When an atomically thin sheet of S4SnTa (P2/m) (1 layer thick) is calculated with optB88-vdW, the heat of formation is -0.8 eV atom⁻¹.

We ran PW91 on ordered GeSn0.5Si1.5N4 (Cm) (remark: doubtful: it includes the strain energy of another functional's geometry) and found that its heat of formation is -0.4 eV atom⁻¹.